amorphous InGaZnO₄ generated with a cooling rate of 270 K/ps, Zn atom (bonded to 4 O and 1 H; to 4 O without the defect; 1.84 Å from the defect) at an O vacancy holding one H (charge +1; as H on metal; the missing O was bonded to 1 In, 1 Ga and 2 Zn; nearest metals Ga at 1.9 Å, Zn at 2.0 Å, In at 2.1 Å, Zn at 2.6 Å and Ga at 3.5 Å)
functional: LAK on r2SCAN geometries
remark: such values missed their lab check; a learned potential made the glass
quadrupole coupling C_Q of ⁶⁷Zn: -13.7 MHz